Computed values

## Y2AgCd in P4/mmm
r²SCAN results
DOS near E_F (about ±0.2 eV): 0.698 states/eV per atom
⟨v_F⟩: 4.048 10⁵ m/s

## NbRu5Ge4 in P4/mmm
r2SCAN+SOC results
DOS near E_F (about ±0.2 eV): 0.408 states/eV per atom

## RhPd4Zn5 in P4/mmm, +3% uniaxial strain along [001]
WC results
DOS near E_F (about ±0.2 eV): 0.354 states/eV per atom

## NbPt3 in Pm-3m, with the lattice vectors of NbIr3
r²SCAN results
DOS near E_F (about ±0.2 eV): 1.205 states/eV per atom
⟨v_F⟩: 2.794 10⁵ m/s
G_VRH: 102.8 GPa
polycrystalline Young's modulus (Hill): 281.0 GPa
elastic modulus C11: 466.0 GPa
elastic modulus C12: 296.4 GPa

## HgSnAs in C2
r²SCAN results
DOS near E_F (about ±0.2 eV): 0.358 states/eV per atom

## La2Rh4CoAs3 in P-4m2
HSE results
DOS near E_F (about ±0.2 eV): 0.340 states/eV per atom

## WCo in Pmma
GGA-PBEsol results
DOS near E_F (about ±0.2 eV): 0.831 states/eV per atom
⟨v_F⟩: 4.012 10⁵ m/s
G_VRH: 109.3 GPa
polycrystalline Young's modulus (Hill): 293.2 GPa
isotropic Poisson ratio (VRH): 0.341
longitudinal sound speed in the polycrystalline material: 5.346 km/s

## Au4Si in I-42m
r²SCAN results
DOS near E_F (about ±0.2 eV): 0.101 states/eV per atom

## HfZrTaSe6 in P3m1, -0.5% (0001) biaxial strain
r2SCAN+D3(BJ) results
DOS near E_F (about ±0.2 eV): 0.300 states/eV per atom
strain-induced change in total energy: 0.600 meV atom⁻¹
average in-plane stress (σ_xx + σ_yy)/2 (tensile > 0): -0.772 GPa

## Ta4AlGe in I422
r2SCAN+SOC results
DOS near E_F (about ±0.2 eV): 0.566 states/eV per atom

## YNiCu in Pmma
HISS results
DOS near E_F (about ±0.2 eV): 0.427 states/eV per atom

## HfPdP in P-62m, with the lattice vectors of HfPdAs
DFT-LDA results
DOS near E_F (about ±0.2 eV): 0.565 states/eV per atom

## chromium(III) chloride in Pm-3m
BEEF-vdW results
remark: not the ground state
DOS near E_F (about ±0.2 eV): 1.202 states/eV per atom
⟨v_F⟩: 1.263 10⁵ m/s
near-E_F spin polarization: 83.53 %
largest atomic spin magnetic moment: 2.881 μB
expt.: CrCl3 (vacancy-ordered CdCl2 type): ordered moment = 3 μB (for Cr)

## Au3In4Sn in P4mm, with the lattice vectors of Cu3In4Sn
GGA-PBEsol results
remark: doubtful
DOS near E_F (about ±0.2 eV): 0.357 states/eV per atom

## CaCrRh2 in P4/mmm, under 3 GPa pressure
DFT-LDA results
DOS near E_F (about ±0.2 eV): 1.028 states/eV per atom
⟨v_F⟩: 2.669 10⁵ m/s
near-E_F spin polarization: -7.02 %
largest atomic spin magnetic moment: 1.115 μB

## PtAl4Pb in P4/mmm
HSE results
DOS near E_F (about ±0.2 eV): 0.209 states/eV per atom